{"formula": "an isolated pair of neutral B and Co atoms", "case": "lowest electronic state found, relative to the separate atoms", "xc": "scalar-relativistic ωB97M-V", "remark": "not checked against measurements", "V(r = 0.35 Å) [eV]": 770.8, "V(r = 0.4 Å) [eV]": 550.0, "V(r = 0.45 Å) [eV]": 401.9, "V(r = 0.5 Å) [eV]": 295.7, "V(r = 0.6 Å) [eV]": 159.6, "V(r = 0.7 Å) [eV]": 86.16}
{"formula": "an isolated pair of neutral Ar and Pt atoms", "case": "lowest electronic state found, relative to the separate atoms", "xc": "scalar-relativistic PBE0", "remark": "not checked against measurements", "V(r = 0.3 Å) [eV]": 8112.3, "V(r = 0.35 Å) [eV]": 5448.2, "V(r = 0.4 Å) [eV]": 3769.6, "V(r = 0.45 Å) [eV]": 2662.4, "V(r = 0.5 Å) [eV]": 1925.2, "V(r = 0.6 Å) [eV]": 1076.3}
{"formula": "isolated Ne⁰–Mn⁰ atom pair", "case": "pair energy minus the sum of the isolated-atom energies, lowest state found", "xc": "scalar-relativistic MP2", "remark": "not checked against measurements", "V(r = 2.6 Å) [eV]": 0.252, "V(r = 2.8 Å) [eV]": 0.153, "V(r = 3 Å) [eV]": 0.090, "V(r = 3.25 Å) [eV]": 0.043}
{"formula": "isolated Ba⁰–Tl⁰ atom pair", "case": "pair energy minus the sum of the isolated-atom energies, lowest state found", "xc": "scalar-relativistic LDA", "remark": "not checked against measurements; lacks spin-orbit coupling, which matters here", "V(r = 2 Å) [eV]": 7.964, "V(r = 2.2 Å) [eV]": 3.516, "V(r = 2.4 Å) [eV]": 1.084, "V(r = 2.6 Å) [eV]": -0.186, "V(r = 2.8 Å) [eV]": -0.790}
{"formula": "isolated Co⁰–Ir⁰ atom pair", "case": "pair energy minus the sum of the isolated-atom energies, lowest state found", "xc": "scalar-relativistic LDA", "remark": "not checked against measurements; lacks spin-orbit coupling, which matters here", "V(r = 1 Å) [eV]": 135.8, "V(r = 1.1 Å) [eV]": 79.08, "V(r = 1.2 Å) [eV]": 45.29, "V(r = 1.3 Å) [eV]": 24.90, "V(r = 1.4 Å) [eV]": 12.55, "V(r = 1.5 Å) [eV]": 5.005}
{"formula": "isolated Sc⁰–Ba⁰ atom pair", "case": "pair energy minus the sum of the isolated-atom energies, lowest state found", "xc": "scalar-relativistic CCSD(T)", "remark": "not checked against measurements", "V(r = 1.6 Å) [eV]": 21.10, "V(r = 1.8 Å) [eV]": 10.48, "V(r = 2.6 Å) [eV]": 0.880}
{"formula": "isolated B⁰–Br⁰ atom pair", "case": "pair energy minus the sum of the isolated-atom energies, lowest state found", "xc": "scalar-relativistic CCSD(T)", "remark": "not checked against measurements", "V(r = 0.4 Å) [eV]": 757.3, "V(r = 0.45 Å) [eV]": 546.4, "V(r = 0.5 Å) [eV]": 402.3, "V(r = 0.6 Å) [eV]": 232.3, "V(r = 0.7 Å) [eV]": 143.8, "V(r = 0.8 Å) [eV]": 91.80}
{"formula": "isolated Cs⁰–Pt⁰ atom pair", "case": "pair energy minus the sum of the isolated-atom energies, lowest state found", "xc": "scalar-relativistic ωB97M-V", "remark": "not checked against measurements; lacks spin-orbit coupling, which matters here", "V(r = 1.2 Å) [eV]": 137.7, "V(r = 1.3 Å) [eV]": 87.26, "V(r = 1.4 Å) [eV]": 55.17, "V(r = 1.5 Å) [eV]": 34.47, "V(r = 1.6 Å) [eV]": 21.00, "V(r = 1.8 Å) [eV]": 6.544}
{"formula": "isolated Mn⁰–Au⁰ atom pair", "case": "pair energy minus the sum of the isolated-atom energies, lowest state found", "xc": "scalar-relativistic ωB97M-V", "remark": "not checked against measurements", "V(r = 1.3 Å) [eV]": 43.18, "V(r = 1.4 Å) [eV]": 28.37, "V(r = 1.5 Å) [eV]": 18.62, "V(r = 1.6 Å) [eV]": 11.61, "V(r = 1.8 Å) [eV]": 3.731, "V(r = 2 Å) [eV]": 0.314}
{"formula": "isolated He⁰–Co⁰ atom pair", "case": "pair energy minus the sum of the isolated-atom energies, lowest state found", "xc": "scalar-relativistic LDA", "remark": "not checked against measurements", "V(r = 0.25 Å) [eV]": 757.2, "V(r = 0.3 Å) [eV]": 489.8, "V(r = 0.35 Å) [eV]": 327.8, "V(r = 0.4 Å) [eV]": 226.4, "V(r = 0.45 Å) [eV]": 160.9, "V(r = 0.5 Å) [eV]": 117.2}
{"formula": "isolated neutral Sr–Sr diatomic system", "case": "pair energy minus the sum of the isolated-atom energies, lowest state found", "xc": "scalar-relativistic PBE0", "remark": "not checked against measurements", "V(r = 0.7 Å) [eV]": 723.6, "V(r = 0.8 Å) [eV]": 461.0, "V(r = 0.9 Å) [eV]": 306.0, "V(r = 1 Å) [eV]": 207.2, "V(r = 1.1 Å) [eV]": 143.3, "V(r = 1.2 Å) [eV]": 100.1}
{"formula": "isolated Be⁰–Al⁰ atom pair", "case": "pair energy minus the sum of the isolated-atom energies, lowest state found", "xc": "scalar-relativistic MP2", "remark": "not checked against measurements", "V(r = 0.25 Å) [eV]": 858.0, "V(r = 0.3 Å) [eV]": 614.3, "V(r = 0.35 Å) [eV]": 447.8, "V(r = 0.4 Å) [eV]": 329.3, "V(r = 0.45 Å) [eV]": 244.4, "V(r = 0.5 Å) [eV]": 183.4}
{"formula": "isolated H⁰–Ag⁰ atom pair", "case": "pair energy minus the sum of the isolated-atom energies, lowest state found", "xc": "scalar-relativistic Hartree-Fock", "remark": "not checked against measurements", "V(r = 0.05 Å) [eV]": 8840.1, "V(r = 0.07 Å) [eV]": 5522.1, "V(r = 0.1 Å) [eV]": 3214.0, "V(r = 0.125 Å) [eV]": 2220.1, "V(r = 0.15 Å) [eV]": 1611.0, "V(r = 0.2 Å) [eV]": 948.8}
{"formula": "isolated S⁰–Ag⁰ atom pair", "case": "pair energy minus the sum of the isolated-atom energies, lowest state found", "xc": "scalar-relativistic PBE0", "remark": "not checked against measurements", "V(r = 2 Å) [eV]": -1.623, "V(r = 2.2 Å) [eV]": -2.224}
{"formula": "isolated Si⁰–Ir⁰ atom pair", "case": "pair energy minus the sum of the isolated-atom energies, lowest state found", "xc": "scalar-relativistic Hartree-Fock", "remark": "not checked against measurements", "V(r = 0.25 Å) [eV]": 10042.4, "V(r = 0.3 Å) [eV]": 6416.8, "V(r = 0.35 Å) [eV]": 4309.8, "V(r = 0.4 Å) [eV]": 3001.6, "V(r = 0.45 Å) [eV]": 2132.3, "V(r = 0.5 Å) [eV]": 1538.7}
{"formula": "isolated P⁰–Cr⁰ atom pair", "case": "pair energy minus the sum of the isolated-atom energies, lowest state found", "xc": "scalar-relativistic CCSD(T)", "remark": "not checked against measurements", "V(r = 0.5 Å) [eV]": 762.4, "V(r = 0.6 Å) [eV]": 451.3, "V(r = 0.7 Å) [eV]": 283.0, "V(r = 0.8 Å) [eV]": 173.2, "V(r = 0.9 Å) [eV]": 104.4, "V(r = 1 Å) [eV]": 63.84}
{"formula": "isolated H⁰–Zr⁰ atom pair", "case": "pair energy minus the sum of the isolated-atom energies, lowest state found", "xc": "scalar-relativistic r2SCAN", "remark": "not checked against measurements", "V(r = 0.25 Å) [eV]": 529.2, "V(r = 0.3 Å) [eV]": 365.8, "V(r = 0.35 Å) [eV]": 265.0}
{"formula": "isolated Zn⁰–Zr⁰ atom pair", "case": "pair energy minus the sum of the isolated-atom energies, lowest state found", "xc": "scalar-relativistic ωB97M-V", "remark": "not checked against measurements", "V(r = 0.7 Å) [eV]": 572.4, "V(r = 0.8 Å) [eV]": 332.1, "V(r = 0.9 Å) [eV]": 203.5, "V(r = 1 Å) [eV]": 129.4, "V(r = 1.1 Å) [eV]": 84.09, "V(r = 1.2 Å) [eV]": 55.37}
{"formula": "isolated Cr⁰–Mo⁰ atom pair", "case": "pair energy minus the sum of the isolated-atom energies, lowest state found", "xc": "scalar-relativistic PBE0", "remark": "not checked against measurements", "V(r = 0.6 Å) [eV]": 939.1, "V(r = 0.7 Å) [eV]": 524.6, "V(r = 0.8 Å) [eV]": 289.8, "V(r = 0.9 Å) [eV]": 163.8, "V(r = 1 Å) [eV]": 94.17, "V(r = 1.1 Å) [eV]": 53.95}
{"formula": "isolated Se⁰–Cs⁰ atom pair", "case": "pair energy minus the sum of the isolated-atom energies, lowest state found", "xc": "scalar-relativistic PBE0", "remark": "not checked against measurements", "V(r = 1.3 Å) [eV]": 73.68, "V(r = 1.4 Å) [eV]": 50.35, "V(r = 1.5 Å) [eV]": 34.24, "V(r = 1.6 Å) [eV]": 23.19, "V(r = 1.8 Å) [eV]": 10.23, "V(r = 2 Å) [eV]": 3.705}
{"formula": "isolated B⁰–Si⁰ atom pair", "case": "pair energy minus the sum of the isolated-atom energies, lowest state found", "xc": "scalar-relativistic LDA", "remark": "not checked against measurements", "V(r = 0.7 Å) [eV]": 76.12, "V(r = 0.8 Å) [eV]": 49.31, "V(r = 0.9 Å) [eV]": 32.75, "V(r = 1 Å) [eV]": 21.44, "V(r = 1.1 Å) [eV]": 13.32, "V(r = 1.2 Å) [eV]": 7.544}
{"formula": "an isolated pair of neutral Ni and Xe atoms", "case": "lowest electronic state found, relative to the separate atoms", "xc": "scalar-relativistic r2SCAN", "remark": "not checked against measurements", "V(r = 1.3 Å) [eV]": 38.96, "V(r = 1.4 Å) [eV]": 24.82, "V(r = 1.5 Å) [eV]": 15.71, "V(r = 1.6 Å) [eV]": 9.818, "V(r = 1.8 Å) [eV]": 3.649, "V(r = 2 Å) [eV]": 1.353}
{"formula": "isolated Zn⁰–Cd⁰ atom pair", "case": "pair energy minus the sum of the isolated-atom energies, lowest state found", "xc": "scalar-relativistic MP2", "remark": "not checked against measurements", "V(r = 1.5 Å) [eV]": 18.66, "V(r = 1.6 Å) [eV]": 12.37, "V(r = 1.8 Å) [eV]": 5.556, "V(r = 2 Å) [eV]": 2.535, "V(r = 2.2 Å) [eV]": 1.156, "V(r = 2.4 Å) [eV]": 0.511}
{"formula": "an isolated pair of neutral Ar and La atoms", "case": "lowest electronic state found, relative to the separate atoms", "xc": "scalar-relativistic PBE0", "remark": "not checked against measurements", "V(r = 2 Å) [eV]": 5.393, "V(r = 2.2 Å) [eV]": 2.687, "V(r = 2.4 Å) [eV]": 1.255, "V(r = 2.6 Å) [eV]": 0.580, "V(r = 2.8 Å) [eV]": 0.280, "V(r = 3 Å) [eV]": 0.151}
{"formula": "an isolated pair of neutral H and Nb atoms", "case": "lowest electronic state found, relative to the separate atoms", "xc": "scalar-relativistic Hartree-Fock", "remark": "not checked against measurements", "V(r = 0.25 Å) [eV]": 543.6, "V(r = 0.3 Å) [eV]": 377.2, "V(r = 0.35 Å) [eV]": 273.2, "V(r = 0.4 Å) [eV]": 202.2, "V(r = 0.45 Å) [eV]": 150.9, "V(r = 0.5 Å) [eV]": 113.3}
{"formula": "an isolated pair of neutral Ne and W atoms", "case": "lowest electronic state found, relative to the separate atoms", "xc": "scalar-relativistic LDA", "remark": "not checked against measurements", "V(r = 0.6 Å) [eV]": 582.4, "V(r = 0.7 Å) [eV]": 326.8}
{"formula": "isolated Ag⁰–Pt⁰ atom pair", "case": "pair energy minus the sum of the isolated-atom energies, lowest state found", "xc": "scalar-relativistic LDA", "remark": "not checked against measurements", "V(r = 0.4 Å) [eV]": 8123.9, "V(r = 0.45 Å) [eV]": 5635.1, "V(r = 0.5 Å) [eV]": 4026.1, "V(r = 0.6 Å) [eV]": 2205.0, "V(r = 0.7 Å) [eV]": 1262.8, "V(r = 0.8 Å) [eV]": 736.4}
{"formula": "isolated Co⁰–Kr⁰ atom pair", "case": "pair energy minus the sum of the isolated-atom energies, lowest state found", "xc": "scalar-relativistic ωB97M-V", "remark": "not checked against measurements", "V(r = 0.25 Å) [eV]": 9967.9, "V(r = 0.3 Å) [eV]": 6597.1, "V(r = 0.35 Å) [eV]": 4381.3, "V(r = 0.4 Å) [eV]": 3001.7, "V(r = 0.45 Å) [eV]": 2141.3, "V(r = 0.5 Å) [eV]": 1572.3}
{"formula": "isolated Te⁰–La⁰ atom pair", "case": "pair energy minus the sum of the isolated-atom energies, lowest state found", "xc": "scalar-relativistic CCSD(T)", "remark": "not checked against measurements", "V(r = 0.4 Å) [eV]": 7252.7, "V(r = 0.45 Å) [eV]": 5188.9, "V(r = 0.5 Å) [eV]": 3789.4, "V(r = 0.6 Å) [eV]": 2079.2, "V(r = 0.7 Å) [eV]": 1256.0, "V(r = 0.8 Å) [eV]": 794.9}
{"formula": "isolated Au⁰–Hg⁰ atom pair", "case": "pair energy minus the sum of the isolated-atom energies, lowest state found", "xc": "scalar-relativistic MP2", "remark": "not checked against measurements", "V(r = 1.5 Å) [eV]": 44.96, "V(r = 1.6 Å) [eV]": 28.74, "V(r = 1.8 Å) [eV]": 11.04, "V(r = 2 Å) [eV]": 3.552, "V(r = 2.2 Å) [eV]": 0.596, "V(r = 2.4 Å) [eV]": -0.402}
{"formula": "an isolated pair of neutral Na and Tc atoms", "case": "lowest electronic state found, relative to the separate atoms", "xc": "scalar-relativistic LDA", "remark": "not checked against measurements", "V(r = 0.2 Å) [eV]": 8850.2, "V(r = 0.25 Å) [eV]": 5457.7, "V(r = 0.3 Å) [eV]": 3549.7, "V(r = 0.35 Å) [eV]": 2430.8, "V(r = 0.4 Å) [eV]": 1739.0, "V(r = 0.45 Å) [eV]": 1276.9}
{"formula": "isolated Na⁰–Te⁰ atom pair", "case": "pair energy minus the sum of the isolated-atom energies, lowest state found", "xc": "scalar-relativistic MP2", "remark": "not checked against measurements", "V(r = 0.25 Å) [eV]": 6292.1, "V(r = 0.3 Å) [eV]": 4176.4, "V(r = 0.35 Å) [eV]": 2916.5, "V(r = 0.45 Å) [eV]": 1497.2, "V(r = 0.5 Å) [eV]": 1102.9, "V(r = 0.6 Å) [eV]": 638.9}